First-principles data

In3Te4 (R-3m), Au substituting for In (site 2 of 2), 1 in 12
functional: GAM
remark: doubtful: it includes the strain energy of another functional's geometry
ΔE<sub>sub</sub>: 0.97 eV

Ca2RuPt3Si4 (P-4m2), neutral Ru-on-Pt antisite (5-fold site), 30-atom cell
functional: r²SCAN+SOC
D(E) averaged from about 0.4 eV below to about 0.4 eV above E<sub>F</sub>: 0.393 states/eV per atom